Calculated properties

formula, space group, case, method, remark, result
Sr2PbTi3O9, "P4/mmm, tetragonal", under 4 GPa pressure, TPSS, doubtful, harmonic mean of the directional hole effective masses 1.388 m0
Pb2TlNbO6, "Amm2, orthorhombic", -, r²SCAN, -, conduction-band effective mass 0.50 m0
AgCuSn2, "P4mm, tetragonal", -, LDA, -, ΔEf 0.1 eV/atom
ordered Mg0.5Zn0.5O, "P3m1, trigonal", "P3m1 ordering, 17% unlike pairs", PBEsol+D3, -, average volume per atom 12 Å³/atom